1. TiN(111) having a complete layer of O at the next N positions with H on one O in three, as against amorphous HfO2 with 6.7 OH/nm², initial uptake of tetrakis(dimethylamido)hafnium with no inhibitor, precursor supplied at 10 Pa: transition-state theory on rev-vdW-DF2//r2SCAN+rVV10 (no better than guessing on published processes) (remark: this method missed its lab check on sticking probabilities; first steps on ideal surfaces, not a film's selectivity; one patch of a glass that a learned potential made; this approach missed its lab check on selectivity; uptake on oxidised TiN may be too high) log10 of the uptake rate on oxidised TiN over that on HfO2 (150 °C) 0.0, log10 of the uptake rate on oxidised TiN over that on HfO2 (250 °C) 0.0, log10 of the uptake rate on oxidised TiN over that on HfO2 (350 °C) 0.2